{"formula": "monoclinic CrCa₄Se₅", "sg": "C2/m, no. 12", "xc": "r2SCAN+rVV10", "density [g/cm³]": 4.15, "energy above competing phases [meV/atom]": 58, "cohesive energy [eV/atom]": 4.57}
{"formula": "K2CrS2", "sg": "Immm", "xc": "r²SCAN", "density [g/cm³]": 2.57, "energy above competing phases [meV/atom]": 3, "cohesive energy [eV/atom]": 3.39}
{"formula": "hexagonal Bi₃CoHf₅", "sg": "P6₃/mcm, no. 193", "xc": "r²SCAN", "density [g/cm³]": 13.67, "energy above competing phases [meV/atom]": 108, "cohesive energy [eV/atom]": 5.02, "states at Fermi level [per eV per atom]": 0.70}
{"formula": "VSCl3", "sg": "P2/c", "xc": "r2SCAN+U+rVV10", "density [g/cm³]": 2.74, "energy above competing phases [meV/atom]": 177}
{"formula": "hexagonal Cr₂Tl₃Cs₃Te₆", "sg": "P6̄2m, no. 189", "xc": "r²SCAN", "density [g/cm³]": 4.93, "energy above competing phases [meV/atom]": 84, "cohesive energy [eV/atom]": 2.71}
{"formula": "orthorhombic HfK₂Sb₂", "sg": "Ibam, no. 72", "xc": "r²SCAN", "density [g/cm³]": 4.16, "cohesive energy [eV/atom]": 3.24}
{"formula": "orthorhombic AlCoSi", "sg": "Pnma, no. 62", "xc": "r²SCAN", "density [g/cm³]": 5.06, "cohesive energy [eV/atom]": 4.64, "states at Fermi level [per eV per atom]": 0.281}
{"formula": "tetragonal AlMgLiH₆", "sg": "P4₂nm, no. 102", "xc": "r²SCAN", "density [g/cm³]": 1.34, "energy above competing phases [meV/atom]": 9, "cohesive energy [eV/atom]": 2.56}
{"formula": "tetragonal NiMn₃K₄P₄", "sg": "P4̄2m, no. 111", "xc": "r²SCAN", "density [g/cm³]": 3.16, "energy above competing phases [meV/atom]": 69, "cohesive energy [eV/atom]": 3.19, "states at Fermi level [per eV per atom]": 0.25}
{"formula": "orthorhombic calcium dioxide", "sg": "Cmce, no. 64", "case": "NSP calculation", "xc": "r²SCAN", "density [g/cm³]": 3.18, "cohesive energy [eV/atom]": 4.72, "experiment": "CaO2 (I4/mmm): density = 3.23 g/cm³"}
{"formula": "rhombohedral Pt₂La₃", "sg": "R3̄, no. 148", "xc": "r²SCAN", "density [g/cm³]": 9.58, "energy above competing phases [meV/atom]": 11, "cohesive energy [eV/atom]": 5.68, "states at Fermi level [per eV per atom]": 0.89}
{"formula": "orthorhombic Au₂USi", "sg": "Cmcm, no. 63", "xc": "r²SCAN", "density [g/cm³]": 13.34, "energy above competing phases [meV/atom]": 35, "cohesive energy [eV/atom]": 4.64, "states at Fermi level [per eV per atom]": 0.55}
{"formula": "tetragonal Pt₄Pd₈Te₅", "sg": "I4/m, no. 87", "xc": "r²SCAN", "density [g/cm³]": 12.28, "energy above competing phases [meV/atom]": 119, "cohesive energy [eV/atom]": 4.09, "states at Fermi level [per eV per atom]": 0.44}
{"formula": "palmierite-type Nb₂Ba₃O₈", "xc": "r²SCAN", "density [g/cm³]": 5.32, "cohesive energy [eV/atom]": 6.37}
{"formula": "monoclinic Fe₂BiCsO₅", "sg": "P2/c, no. 13", "xc": "r2SCAN+U", "density [g/cm³]": 6.23, "energy above competing phases [meV/atom]": 5}
{"formula": "Ca2Zn2P2Te", "sg": "P63/mmc", "xc": "r2SCAN+rVV10", "density [g/cm³]": 4.28, "energy above competing phases [meV/atom]": 50, "cohesive energy [eV/atom]": 3.59}